DFT results

[PBEsol ΔSCF on r2SCAN+rVV10 geometries] bare Ir(111) surface, surface Ir atom (bonded to 9 Ir, and to N of the adsorbate; 0.1 Å above the adsorbate-free surface's top heavy atom; one of 2 alike) beside the adsorbed product of the step NH2* → NH* + H* (earlier: NH2 is adsorbed alone), adsorbed at a surface density of 0.98 × 10¹⁴ per cm² (remark: the product may have lower forms): Ir 4f7/2 binding energy (referenced to the Fermi level, calibrated to one measured line) = 60.63 eV, Ir 4f7/2 binding energy shift relative to the substrate peak = -0.18 eV